Simulation summary

Calculations on the recoil ejection of Cl from the surface of initially clean GaAs(110) surface with Cl added to a coverage of 1.5 × 10¹⁴ cm⁻² (kick along the outward normal to the Cl atom, which has 1 Cl-Ga bond to the surface and is outermost, 1.35 nm² cell at 0 K, one trajectory after a recoil of 4.538 eV) with r²SCAN molecular dynamics yield a rise in potential energy 10.45 fs into the simulation of 0.63 eV, a rise in potential energy 22.91 fs into the simulation of 1.59 eV, a rise in potential energy 37.57 fs into the simulation of 2.37 eV, a rise in potential energy 55.09 fs into the simulation of 2.97 eV, a rise in potential energy 72.19 fs into the simulation of 3.31 eV and a rise in potential energy 99.52 fs into the simulation of 3.60 eV.

Calculations on one impact of a neutral 15 eV Ar atom on bare Si0.5Ge0.5(100)-p(2×2) with asymmetric dimers (incident along the normal, on a line that passes 0.80 Å from Ge at the top and 1.81 Å from Ge 1.5 Å below the top, slab at 0 K, depths below the host's highest atom, negative above it) with r²SCAN molecular dynamics (remark: one trajectory, not a mean) yield a rise in potential energy 1.3 fs into the simulation of 0.01 eV, a rise in potential energy 8.9 fs into the simulation of 0.12 eV, a rise in potential energy 16.7 fs into the simulation of 0.82 eV, a rise in potential energy 24.8 fs into the simulation of 3.46 eV, a rise in potential energy 34.8 fs into the simulation of 7.33 eV and a rise in potential energy 37.2 fs into the simulation of 6.54 eV.

With r²SCAN molecular dynamics, we obtain for the recoil ejection of GaF from the surface of rearranged form of amorphous InGaZnO4 with OH, then modified (added HF: 0.9 per nm²) (kick along the outward normal to the group GaF as a whole, which has 4 Ga-O bonds to the surface and whose Ga lies 1.70 Å below the highest atom, 1.16 nm² cell at 0 K, one trajectory after a recoil of 13.96 eV) (remark: a learned potential made the glass) a rise in potential energy 95.8 fs into the simulation of 7.31 eV, a rise in potential energy 122.51 fs into the simulation of 8.30 eV, a rise in potential energy 148.01 fs into the simulation of 8.38 eV, a rise in potential energy 170.51 fs into the simulation of 8.59 eV and a rise in potential energy 196.01 fs into the simulation of 9.26 eV.

Calculations on one impact of a neutral 25 eV Ar atom on initially bare monoclinic HfO2(-111), after adding 10.7 HCl per nm² (incident along the normal, on a line that passes 1.65 Å from Cl 1.4 Å below the top and 0.67 Å from H 4.0 Å below the top, slab at 0 K, depths below the host's highest atom, negative above it) with r²SCAN molecular dynamics (remark: the total energy wasn't well conserved; one trajectory, not a mean) yield a rise in potential energy 36.9 fs into the simulation of 0.43 eV, a rise in potential energy 42.9 fs into the simulation of 1.18 eV, a rise in potential energy 79.1 fs into the simulation of 9.95 eV, a rise in potential energy 183.7 fs into the simulation of 13.95 eV, a rise in potential energy 365.9 fs into the simulation of 10.22 eV and a rise in potential energy 504 fs into the simulation of 8.33 eV.

With r²SCAN molecular dynamics, we obtain for the recoil ejection of GeCl from the surface of (100) germanium substrate, originally bare with buckled dimers in a p(2×2) pattern, that has taken up 6.3 × 10¹⁴ Cl atoms cm⁻² (kick along the outward normal to the group GeCl as a whole, which has 3 Ge-Ge bonds to the surface and whose Ge lies 2.03 Å below the highest atom, 1.28 nm² cell at 0 K, one trajectory after a recoil of 6.591 eV) a rise in potential energy 166.52 fs into the simulation of 4.69 eV and a rise in potential energy 202.25 fs into the simulation of 4.95 eV.

Calculations on the recoil ejection of Ru from the surface of Ru(0001), with a quarter layer of O in hcp hollows (2×2) (kick along the outward normal to the Ru atom, which has 10 Ru-Ru and 1 Ru-O bonds to the surface and lies 1.14 Å below the highest atom, 1.01 nm² cell at 0 K, one trajectory after a recoil of 9.66 eV) with r²SCAN molecular dynamics yield a rise in potential energy 13.82 fs into the simulation of 1.37 eV, a rise in potential energy 25.67 fs into the simulation of 2.21 eV, a rise in potential energy 41.13 fs into the simulation of 3.71 eV, a rise in potential energy 58.47 fs into the simulation of 5.19 eV, a rise in potential energy 76.47 fs into the simulation of 6.41 eV and a rise in potential energy 97.47 fs into the simulation of 7.26 eV.

With r²SCAN molecular dynamics, we obtain for the recoil ejection of H from the surface of H-terminated Si(110) with an additional 4.8 H per nm² (kick along the outward normal to the H atom, which has 1 H-Si bond to the surface and is outermost, 1.25 nm² cell at 0 K, one trajectory after a recoil of 4.049 eV) a rise in potential energy 2.03 fs into the simulation of 1.12 eV, a rise in potential energy 4.65 fs into the simulation of 2.59 eV, a rise in potential energy 8.5 fs into the simulation of 3.33 eV and a rise in potential energy 13.92 fs into the simulation of 3.62 eV.

With r²SCAN molecular dynamics, we obtain for the recoil ejection of SiCl from the surface of α-cristobalite SiO2(101) with 4.9 ≡Si–OH per nm² and 0.6 added HCl per nm² (kick along the outward normal to the group SiCl as a whole, which has 3 Si-O bonds to the surface and whose Si lies 3.51 Å below the highest atom, 1.63 nm² cell at 0 K, one trajectory after a recoil of 41.5 eV) a rise in potential energy 4.82 fs into the simulation of 2.78 eV, a rise in potential energy 9.72 fs into the simulation of 7.47 eV, a rise in potential energy 14.73 fs into the simulation of 11.19 eV, a rise in potential energy 20.75 fs into the simulation of 13.54 eV, a rise in potential energy 26.05 fs into the simulation of 14.90 eV and a rise in potential energy 32.43 fs into the simulation of 16.37 eV.

With r²SCAN molecular dynamics, we obtain for the recoil ejection of GeF from the surface of fluorinated rutile GeO2(110), with 5.6 terminal F and 5.6 bridging F per nm² (kick along the outward normal to the group GeF as a whole with ligands that it shared with its neighbours, which has 4 Ge-O, 1 Ge-F and 1 F-Ge bonds to the surface and whose Ge lies 1.96 Å below the highest atom, 1.07 nm² cell at 0 K, one trajectory after a recoil of 18.0 eV) a rise in potential energy 8.77 fs into the simulation of 2.47 eV, a rise in potential energy 18.69 fs into the simulation of 4.49 eV, a rise in potential energy 30.06 fs into the simulation of 7.34 eV, a rise in potential energy 42.26 fs into the simulation of 9.45 eV, a rise in potential energy 57.77 fs into the simulation of 10.76 eV and a rise in potential energy 79.45 fs into the simulation of 12.46 eV.

With r²SCAN molecular dynamics, we obtain for the recoil ejection of N from the surface of pristine (10-10) facet of GaN (kick along the outward normal to the N atom, which has 3 N-Ga bonds to the surface and is outermost, 0.99 nm² cell at 0 K, one trajectory after a recoil of 8.135 eV) a rise in potential energy 5.2 fs into the simulation of 1.14 eV, a rise in potential energy 11.2 fs into the simulation of 3.75 eV, a rise in potential energy 17.76 fs into the simulation of 5.24 eV, a rise in potential energy 27.1 fs into the simulation of 5.71 eV, a rise in potential energy 37.62 fs into the simulation of 5.94 eV and a rise in potential energy 51.27 fs into the simulation of 6.18 eV.

Calculations on the recoil ejection of WH from the surface of initially bare W(110), then modified (added H: 10.6 per nm²) (kick along the outward normal to the group WH as a whole with ligands that it shared with its neighbours, which has 10 W-W, 2 W-H and 2 H-W bonds to the surface and whose W lies 1.06 Å below the highest atom, 0.85 nm² cell at 0 K, one trajectory after a recoil of 11.46 eV) with r²SCAN molecular dynamics yield a rise in potential energy 16.19 fs into the simulation of 1.40 eV, a rise in potential energy 31.59 fs into the simulation of 3.09 eV, a rise in potential energy 50.38 fs into the simulation of 4.81 eV, a rise in potential energy 70.54 fs into the simulation of 6.57 eV, a rise in potential energy 96.57 fs into the simulation of 8.09 eV and a rise in potential energy 129.9 fs into the simulation of 9.32 eV.

Calculations on one impact of a neutral 35 eV Ar atom on bare a-Al2O3 surface (incident along the normal, aimed at a point 0.1 Å from the middle of the widest gap between the top atoms, on a line that passes 0.60 Å from O 1.6 Å below the top and 1.78 Å from Al 1.7 Å below the top, slab at 0 K, depths below the host's highest atom, negative above it) with r²SCAN molecular dynamics (remark: one trajectory, not a mean; a learned potential made the glass) yield a rise in potential energy 1 fs into the simulation of -0.03 eV, a rise in potential energy 6 fs into the simulation of 0.14 eV, a rise in potential energy 11 fs into the simulation of 1.81 eV, a rise in potential energy 16.1 fs into the simulation of 8.48 eV, a rise in potential energy 18.3 fs into the simulation of 10.85 eV and a rise in potential energy 23 fs into the simulation of 11.16 eV.